Formula & System & Theory & Remark & Result \\
\hline
bare Si(100) p(2x2) slab with tilted dimers & one impact of a neutral 50 eV Ar atom, incident at 55° from the normal, on a line that passes 0.80 Å from Si at the top and 1.31 Å from Si 1.4 Å below the top, slab at 0 K, depths below the host's highest atom, negative above it & r2SCAN molecular dynamics & one trajectory, not a mean & gain in potential energy (at 154.4 fs) 15.33 eV \\
W(110), with half a layer of O in threefold hollows (2×1) & recoil ejection of O from the surface, kick along the outward normal to the O atom, which has 3 O-W bonds to the surface and is outermost, 1.13 nm² cell at 0 K, one trajectory after a recoil of 7.778 eV & r2SCAN molecular dynamics & - & gain in potential energy (at 5.77 fs) 1.76 eV; gain in potential energy (at 12.93 fs) 4.58 eV; gain in potential energy (at 23.18 fs) 6.13 eV; gain in potential energy (at 34.59 fs) 6.72 eV; gain in potential energy (at 51.92 fs) 7.05 eV \\
α-quartz SiO2(0001) with 9.7 geminal silanols per nm² & recoil ejection of Si(OH)2 from the surface, 17.04 eV center-of-mass recoil of Si(OH)$_2$ along the outward normal, with its Si atom 1.00 Å below the highest atom and 2 Si-O bonds to the substrate, cell area 1.44 nm², T = 0 K, one trajectory & r2SCAN molecular dynamics & may be off, as the trajectory didn't conserve energy well & gain in potential energy (at 7.45 fs) 2.46 eV; gain in potential energy (at 16.48 fs) 5.91 eV; gain in potential energy (at 26.6 fs) 8.84 eV; gain in potential energy (at 42.45 fs) 11.35 eV; gain in potential energy (at 72.28 fs) 12.53 eV; gain in potential energy (at 119.58 fs) 11.85 eV \\
graphite(0001) & one impact of a neutral 5 eV Ar atom, incident at 45° from the normal, on a line that passes 1.26 Å from C at the top and 0.43 Å from C at the top, slab at 0 K, depths below the host's highest atom, negative above it & r2SCAN molecular dynamics & the total energy wasn't well conserved; one trajectory, not a mean & gain in potential energy (at 98.8 fs) 1.32 eV; gain in potential energy (at 117 fs) 1.29 eV; gain in potential energy (at 135.2 fs) 1.38 eV; gain in potential energy (at 153.3 fs) 0.92 eV; gain in potential energy (at 194.9 fs) 0.47 eV \\
bare Pt(111) & one impact of a neutral 4 eV Xe atom, incident at 45° from the normal, on a line that passes 0.94 Å from Pt at the top and 1.90 Å from Pt at the top, slab at 0 K, depths below the host's highest atom, negative above it & r2SCAN molecular dynamics & the total energy wasn't well conserved; one trajectory, not a mean & gain in potential energy (at 1.3 fs) -0.07 eV; gain in potential energy (at 27.2 fs) -0.10 eV; gain in potential energy (at 53.6 fs) -0.13 eV; gain in potential energy (at 80.1 fs) -0.05 eV; gain in potential energy (at 107.3 fs) 0.55 eV; gain in potential energy (at 125.1 fs) 1.14 eV \\
NH$_2$/NH-terminated amorphous Si$_3$N$_4$ after structural rearrangement & one impact of a neutral 50 eV Ar atom, normal incidence, impact parameters 1.12 Å to N (4.2 Å deep) and 0.41 Å to Si (5.2 Å deep), slab at 0 K, depth measured from the topmost host atom, positive inward & r2SCAN molecular dynamics & one trajectory, not a mean; a learned potential made the glass & gain in potential energy (at 26.2 fs) 7.32 eV; gain in potential energy (at 31 fs) 13.92 eV; gain in potential energy (at 36.7 fs) 20.15 eV; gain in potential energy (at 59.3 fs) 28.00 eV; gain in potential energy (at 186.7 fs) 20.83 eV; gain in potential energy (at 312.6 fs) 11.75 eV \\
bare monoclinic HfO2(-111) & one impact of a neutral 25 eV Cl atom, incident along the normal, on a line that passes 0.80 Å from O 1.2 Å below the top and 1.59 Å from Hf 1.2 Å below the top, slab at 0 K, depths below the host's highest atom, negative above it & r2SCAN molecular dynamics & one trajectory, not a mean & gain in potential energy (at 0.8 fs) -0.16 eV; gain in potential energy (at 6.1 fs) -0.35 eV; gain in potential energy (at 11.5 fs) -0.59 eV; gain in potential energy (at 16.8 fs) -0.18 eV; gain in potential energy (at 22.3 fs) 2.77 eV; gain in potential energy (at 28.8 fs) 11.06 eV \\
monolayer MoS$_2$ & one impact of a neutral 25 eV Ar atom, at normal incidence, aiming point 0.1 Å from the center of the largest gap between surface atoms, line of incidence 1.73 and 1.87 Å from two surface S atoms, substrate at 0 K, depths relative to the highest substrate atom, positive into the substrate & r2SCAN molecular dynamics & one trajectory, not a mean & gain in potential energy (at 1.2 fs) -0.02 eV; gain in potential energy (at 7.1 fs) 0.15 eV; gain in potential energy (at 13.1 fs) 1.20 eV; gain in potential energy (at 19.3 fs) 4.82 eV; gain in potential energy (at 26.5 fs) 11.09 eV; gain in potential energy (at 39.1 fs) 16.18 eV \\